Computed values

GGA-PBEsol predicts that a (001) film of SrH2 (about 14 Å thick) has a cell length a of 3.807 Å, a length of lattice vector b of 6.229 Å and a distance between the outermost atomic planes of 12.92 Å.

GGA-PBE gives BaNa9 (11-20) (P-6m2) (5.8 Å film) an electron work function of 2.7 eV.

GGA-PBEsol predicts that the (110) surface of AgAlTe2 (I-42d) (11.0 Å film) has an EA of 4.0 eV.

DFT-LDA gives InGaSb2 (Cm) (remark: doubtful) an average v_F of 8.883 10⁵ m/s.

GGA-PBE predicts that GaAl2P3 (100) (I-4m2) (7.8 Å film) has a VBM depth below vacuum of 5.6 eV.

GGA-PBEsol predicts that Cl substituting for S (next to 3 Sb) in a sheet of Bi2Sb2S3Te3 (1 in 6) has an electron work function of 4.5 eV.

GGA-PBE predicts that W4Mo (110) (C2/m) (8.5 Å film) has an electron work function of 4.4 eV.

PET-MAD-S 1.6 (machine-learned potential) gives NaBiSSe (R3m) a G_VRH of 24.45 GPa, a Young's modulus (Voigt–Reuss–Hill average) of 60.72 GPa, an elastic stiffness coefficient c11 of 79.81 GPa, an elastic stiffness coefficient c12 of 23.87 GPa, an elastic stiffness coefficient c13 of 23.25 GPa and an elastic stiffness coefficient c33 of 56.59 GPa.

GGA-PBEsol gives neutral V(C) in Si2Ge5C (P3m1) (32-atom cell) a mean radial displacement of the defect's first coordination shell (positive outward) of -1.121 Å and a maximum host-atom displacement Δr_max of 1.121 Å.

GGA-PBE gives the (11-20) surface of NiCu (P-6m2) (4.9 Å film) a surface energy of 2.0 J m-2.

optB88-vdW predicts that a (0001) film of CoNi2 (about 12 Å thick ({111} on the underlying cubic axes), with Ru for the outermost Ni) has a calculated E_g of 0.0 eV.

GGA-PBEsol gives Sc substituting for Lu in LuYO3 (P3m1) (1 in 6) a cell length a of 3.572 Å, a c of 5.716 Å, a ⟨d⟩ from the doped site to its 4 NNs of 2.046 Å and an atomic volume change ΔΩ/Ω_0 of -0.628 %.

GGA-PBEsol gives GeSb2Te4 (R-3m) an electronic DOS in a window of about ±0.4 eV centered on the Fermi energy of 0.467 states/eV per atom.

rev-vdW-DF2 gives a sheet of TiSnS4 (P2/m) (2 layers) a cleavage energy E_cl of 0.4 J m-2.

GGA-PBE gives Sn2GeSi (110) (C2/m) (12.2 Å film, hydrogen-capped) a VBM depth below vacuum of 4.8 eV.

LDA (VWN) predicts that AgAl (11-20) (P-6m2) (10.4 Å film) (remark: doubtful) has an electronic DOS in a window of about ±0.2 eV centered on the Fermi energy of 0.295 states/eV per atom.